DFT results

With TM, we obtain for Ge_{Bi} (site 2 of 2) in CuBi4Te7 [P-3m1, no. 164] (1/12 substitution) (remark: doubtful: it includes the strain energy of another functional's geometry) a substitution energy of 0.65 eV.